BaY2PdO5 [P4/mbm], ion: Cu, by: interstitial, directions: 1 by r2SCAN (on a learned potential's structures, which DFT didn't relax again where its forces were small, with any size correction from that potential's own relaxations) -> migration barrier for interstitial Cu 0.46 eV
Sr2ScTaO6 [P21/c] by r2SCAN (on a learned potential's structures, which DFT didn't relax again where its forces were small, with any size correction from that potential's own relaxations) -> migration barrier for interstitial Cu 0.94 eV
rhombohedral perovskite praseodymium orthoaluminate by r2SCAN (on a learned potential's structures, which DFT didn't relax again where its forces were small, with any size correction from that potential's own relaxations) -> migration barrier for interstitial Cu 1.20 eV
BaB4O7 [P21212], ion: Cu, by: interstitial, directions: 1 by r2SCAN (on a learned potential's structures, which DFT didn't relax again where its forces were small, with any size correction from that potential's own relaxations) -> migration barrier for interstitial Cu 0.91 eV